DFT results

Crystal & Symmetry & System & Theory & Remark & Result \\
\hline
monoclinic ordered In₀.₅Ga₀.₂₅Al₀.₂₅N & Pm & - & PBE & - & mass per unit volume 5.893 g/cm³; mean nearest-neighbour (NN) spacing 1.992 Å; cell parameter a 5.475 Å; unit-cell parameter b 3.352 Å; lattice constant c 5.871 Å; β angle of the conventional unit cell 90.08 ° \\
trigonal niobium digermanide & P3₂12 & neutral antisite Ge on the Nb sublattice (GeNb), 27-atom cell & LDA & doubtful: the average over energy may be far from the value at the Fermi level itself, and can even change the other way & N(E) within ~0.4 eV of EF 0.362 states/eV per atom \\
trigonal ScGe₂SbTe₅ & P3m1 & substitutional Zr impurity at the Sc site (ZrSc), 1 in 4 & rev-vdW-DF2 & - & cell parameter a 4.198 Å; lattice constant c 17.17 Å; mean dopant–neighbour distance over the 6 closest atoms 2.946 Å; change in cell volume per atom -0.107 % \\
Sn & P63/mmc & (0001) surface, 15.1 Å film, hydrogen-capped & r2SCAN & - & ionization potential 4.6 eV \\